1. Ag2Ga2TeS3 [C2]: r2SCAN+rVV10 V/N 23 Å³/atom